Calculated properties

When LiO (Fm-3m) is calculated with rSCAN (remark: doubtful: it includes the strain energy of another functional's geometry), the relative energy E_rel (reference: P63/mmc structure) is 598.9 meV/atom.